Calculated properties

At the r2SCAN+U shifted to the HSE06 gap level, Li₂MnV(PO₄)₂(OH)₂ (space group P1̄, #2) shows an index of refraction at 589 nm along a principal axis tilted 36° from b of 1.75, a n (λ = 589 nm, E at 44° to a) of 1.87 and a refractive index at 589 nm at 13° to the c axis of 2.01.